## ruthenium vanadium germanide Ru2VGe (Fm-3m, no. 225)
r2SCAN+rVV10 results
total magnetic moment per atom: 0.25 Bohr magnetons per atom